First-principles data

According to transition-state theory on ωB97M-V//r2SCAN+rVV10, the reaction N-Hf(NH2)(NEtMe)2* + NH3 → N-Hf(NH2)2(NEtMe)* + HNEtMe (co-reactant's ligand exchange; following N-H* + Hf(NEtMe)4 → N-Hf(NEtMe)3* + HNEtMe and then N-Hf(NEtMe)3* + NH3 → N-Hf(NH2)(NEtMe)2* + HNEtMe; the grafted Hf is bonded to one NH and one NH2 of the surface) on β-Si3N4(0001) with 6.0 NH2 and 6.0 NH per nm² (1.50 nm² cell) (remark: r2SCAN+rVV10 missed its lab check on barriers; the products lie above the transition state) has a log10 of the rate in s⁻¹ per unoccupied site for gas-phase reactant at 1 Torr crossing the barrier at 100 °C of -3.5, a log10 of the rate in s⁻¹ per unoccupied site for gas-phase reactant at 1 Torr crossing the barrier at 200 °C of -2.4, a log10 of the rate in s⁻¹ per unoccupied site for gas-phase reactant at 1 Torr crossing the barrier at 300 °C of -1.6, a log10 of the rate in s⁻¹ per unoccupied site for gas-phase reactant at 1 Torr crossing the barrier at 400 °C of -1.0, a log10 of the rate constant in s⁻¹ from the adsorbed state at 100 °C of 0.4 and a log10 of the rate constant in s⁻¹ from the adsorbed state at 200 °C of 2.9.
At the transition-state theory on HSE06-D3(BJ)//r2SCAN+rVV10 level, the reaction GeH4(g) + H* → GeH3* + H2(g) (exchange with a surface group; the molecule's Ge atom gives one of its own H atoms to the leaving group, and takes the surface's) at a surface Si atom on H-covered Si0.5Ge0.5(001)-2×1, strained to the lattice of Si (−2.0%) (2.36 nm² cell) (remark: not checked against measurements; a lower path may exist; one random arrangement of the alloy) shows a log10 of the rate in s⁻¹ per unoccupied site for gas-phase reactant at 1 Torr crossing the barrier at 400 °C of -9.0, a log10 of the rate in s⁻¹ per unoccupied site for gas-phase reactant at 1 Torr crossing the barrier at 600 °C of -5.7, a log10 of the rate in s⁻¹ per unoccupied site for gas-phase reactant at 1 Torr crossing the barrier at 800 °C of -3.6, a log10 of the rate in s⁻¹ per unoccupied site for gas-phase reactant at 1 Torr crossing the barrier at 1000 °C of -2.1, a log10 of the rate constant in s⁻¹ from the adsorbed state at 400 °C of -2.1 and a log10 of the rate constant in s⁻¹ from the adsorbed state at 600 °C of 1.5.
According to transition-state theory on r2SCAN+rVV10, the reaction PH3(g) → PH2* + H* (dissociative adsorption) at the two atoms of one dimer (bare Si and bare Si) on clean Si0.75Ge0.25(001)-(2×1), coherently strained to the Si lattice constant (−1.0%) (2.36 nm² supercell) (remark: this method missed its lab check on barriers; one random arrangement of the alloy) has a log10 of the rate in s⁻¹ per unoccupied site for gas-phase reactant at 1 Torr crossing the barrier at 800 °C of 4.6, a log10 of the rate in s⁻¹ per unoccupied site for gas-phase reactant at 1 Torr crossing the barrier at 1000 °C of 4.3, a log10 of the rate constant in s⁻¹ from the adsorbed state at 400 °C of 6.5, a log10 of the rate constant in s⁻¹ from the adsorbed state at 600 °C of 7.9, a log10 of the rate constant in s⁻¹ from the adsorbed state at 800 °C of 8.8 and a log10 of the rate constant in s⁻¹ from the adsorbed state at 1000 °C of 9.4.
According to transition-state theory on HSE06-D3(BJ)//r2SCAN+rVV10, the reaction H2(g) + Cl* → H* + HCl(g) (exchange with a surface group; the two bonds swap partners) at a surface Si atom on Cl-covered Si(111) (1.15 nm² cell) (remark: not checked against measurements; a higher saddle may lie on the way) has a log10 of the rate in s⁻¹ per unoccupied site for gas-phase reactant at 1 Torr crossing the barrier at 400 °C of -12.9, a log10 of the rate in s⁻¹ per unoccupied site for gas-phase reactant at 1 Torr crossing the barrier at 600 °C of -9.0, a log10 of the rate in s⁻¹ per unoccupied site for gas-phase reactant at 1 Torr crossing the barrier at 800 °C of -6.6 and a log10 of the rate in s⁻¹ per unoccupied site for gas-phase reactant at 1 Torr crossing the barrier at 1000 °C of -4.9.
According to transition-state theory on HSE06-D3(BJ)//r2SCAN+rVV10 with a ωB97M-V cluster correction, the etch step (*O)2SiF2 + CHF3(g) → (*O)SiF3 + *OCHF2 (CHF3 breaking the Si-O back bond) on (0001) face of alpha-quartz SiO2 bearing 9.7 fluorine atoms per square nanometer (cell area 1.44 nm²) (remark: r2SCAN+rVV10 missed its lab check on barriers) has a log10 of the forward rate per vacant site (s⁻¹) from the gas at a reactant partial pressure of 1 Torr and 25 °C of -50.5, a log10 of the forward rate per vacant site (s⁻¹) from the gas at a reactant partial pressure of 1 Torr and 250 °C of -28.5, a log10 of the forward rate per vacant site (s⁻¹) from the gas at a reactant partial pressure of 1 Torr and 600 °C of -16.6, a log10 of the rate constant in s⁻¹ for reaction from the adsorbed state at 25 °C of -42.0 and a log10 of the rate constant in s⁻¹ for reaction from the adsorbed state at 250 °C of -19.4.
At the transition-state theory on ωB97M-V//r2SCAN+rVV10 level, the etch step COF2(g) → COF (on 1 O) + F (on 1 Ti) (COF2 breaking its C-F bond) on pristine rutile TiO2(110) (1.15 nm² supercell) (remark: not checked against measurements; sensitive to the slab's thickness) shows a base-10 logarithm of the forward rate per unoccupied site in s⁻¹, from the gas at 1 Torr, 250 °C of -1.2, a base-10 logarithm of the forward rate per unoccupied site in s⁻¹, from the gas at 1 Torr, 600 °C of -0.1, a log10 of the rate constant (s⁻¹) from the adsorbed state at 25 °C of -2.9, a log10 of the rate constant (s⁻¹) from the adsorbed state at 250 °C of 3.5 and a log10 of the rate constant (s⁻¹) from the adsorbed state at 600 °C of 6.9.
According to transition-state theory on r2SCAN+rVV10, the etch step HF(g) → F (on 3 Cu) + H (on 3 Cu) (HF breaking its H-F bond) on bare Cu(111) (0.88 nm² cell) (remark: not checked against measurements) has a base-10 logarithm of the forward rate per unoccupied site in s⁻¹, from the gas at 1 Torr, 25 °C of -3.8, a base-10 logarithm of the forward rate per unoccupied site in s⁻¹, from the gas at 1 Torr, 250 °C of -0.5, a base-10 logarithm of the forward rate per unoccupied site in s⁻¹, from the gas at 1 Torr, 600 °C of 1.4, a log10 of the rate constant (s⁻¹) from the adsorbed state at 25 °C of 1.1 and a log10 of the rate constant (s⁻¹) from the adsorbed state at 250 °C of 5.6.
According to transition-state theory on RPBE//r2SCAN+rVV10, the reaction O-SnBr3* + H2O → O-SnBr2(OH)* + HBr (co-reactant's ligand exchange; following O-H* + SnBr4 → O-SnBr3* + HBr; the grafted Sn is bonded to two O of the surface) on amorphous InGaZnO4 with 6.9 OH per nm² (1.16 nm² cell) (remark: r2SCAN+rVV10 missed its lab check on barriers; a lower path may exist; one patch of a glass that a learned potential made; the barrier may be largely the molecule's release from another site; the products lie above the transition state; the saddle may be that of another motion) has a log10 of the rate in s⁻¹ per unoccupied site for gas-phase reactant at 1 Torr crossing the barrier at 100 °C of -14.6, a log10 of the rate in s⁻¹ per unoccupied site for gas-phase reactant at 1 Torr crossing the barrier at 200 °C of -10.9, a log10 of the rate in s⁻¹ per unoccupied site for gas-phase reactant at 1 Torr crossing the barrier at 300 °C of -8.4, a log10 of the rate in s⁻¹ per unoccupied site for gas-phase reactant at 1 Torr crossing the barrier at 400 °C of -6.7, a log10 of the rate constant in s⁻¹ from the adsorbed state at 100 °C of -5.9 and a log10 of the rate constant in s⁻¹ from the adsorbed state at 200 °C of -1.6.